{"formula": "MgSn2O3", "sg": "Pmmn, no. 59", "case": "freestanding sheet, thickness 1 layer", "xc": "rVV10", "electron effective mass [m_e]": 0.76}
{"formula": "Pd5SnTe2", "sg": "I4/mmm", "case": "sheet, 1 layer", "xc": "optB88-vdW", "density of electronic states g(E) within roughly 0.2 eV on either side of the Fermi level [states/eV per atom]": 0.425}
{"formula": "Ag5CuAl4", "sg": "Pm, no. 6", "xc": "r²SCAN", "density of electronic states g(E) within roughly 0.4 eV on either side of the Fermi level [states/eV per atom]": 0.251}
{"formula": "K2AgCoH6", "sg": "P-3m1", "xc": "r2SCAN+rVV10", "calculated width of the largest electronic gap close to EF [eV]": 2.053, "calculated gap between the highest occupied and lowest unoccupied levels [eV]": 2.053}